With r²SCAN, we obtain for PdCoSi4 (space group R-3m) (at 10 GPa) a cell parameter a of 3.798 angstrom, a lattice constant c of 19.18 angstrom, a ρ of 5.777 g cm⁻³ and a ⟨d_NN⟩ of 2.277 angstrom.